First-principles data

Compound; Space group; Functional; Result
WO3; P21/c; r2SCAN meta-GGA; "modulus of rigidity (G) 48 GPa; Young's modulus 108 GPa"
Ti₂Ge(111) slab; #140; r2SCAN meta-GGA; electron work function 3.98 eV
MnFeGe; P-3m1; r2SCAN meta-GGA; "modulus of rigidity (G) 56 GPa; Young's modulus 141 GPa"
Ti₃Tc₂Pd(001) slab; #123; r2SCAN meta-GGA; surface energy σ 1.96 J/m^2